Simulation summary

According to PBEsol, B$_2$NP (space group Pmn2$_1$) has a computed bandgap energy of 0.2 eV.
According to HSE06, BaCuAuF6 (space group C2) has a computed bandgap energy of 2.5 eV.
According to LDA, Sc$_3$ZnAl$_2$ (space group P4/mmm) (+1.5% biaxial strain in the (110) plane) has a computed bandgap energy of 0.0 eV.
At the PBEsol+DMFT level, Heusler ZrPd$_2$Al shows a computed bandgap energy of 0.0 eV. Experiment gives it a band gap of 0 eV (Heusler, a metal, no gap).
According to HSE06, CaAg$_3$Ga$_2$ (space group Cmmm) has a computed bandgap energy of 0.0 eV.
At the HISS+SOC level, Na$_2$HfTeO$_6$ (space group R$\bar{3}$) shows a computed bandgap energy of 6.3 eV.
At the HSE06 level, LaInSi (space group Pmmm) shows a computed bandgap energy of 0.0 eV.
According to DD-r2SCANH, GaAl$_2$P$_2$Sb (space group I$\bar{4}$m2) (+2% biaxial strain in the (001) plane) has a computed bandgap energy of 1.7 eV.